Simulation summary

According to LDA, a two-dimensional crystal of Sn₄TiS₅Se₅ in No. 8 (2-layer slab) (remark: doubtful: the gap is so narrow that the bands may be crossed or inverted) has a calculated Eg of 0.06 eV.

According to HSE06, the (010) surface of TlNa₄I₅ in No. 71 (13.2 Å thick film) has a calculated smallest direct gap of 4.225 eV.